TlPu3Br8 (R-3m)
functional: r²SCAN+U
spin polarisation of current: 100 %

ZrCu6Si2 (P4/mmm)
functional: DFT-r2SCAN
bulk modulus: 157 GPa

CeAgI6 (P-1)
functional: r²SCAN+rVV10
field gradient Vzz (Ag): 3.35 ×10²¹ V/m²
field gradient's asymmetry (Ag): 0.12

SbXe2F9 (Cc)
functional: r²SCAN+rVV10 shifted to the HSE06 gap
refractive index at 589 nm (at 13° from a): 1.48
refractive index at 589 nm (along b): 1.66
refractive index at 589 nm (at 27° from c): 1.75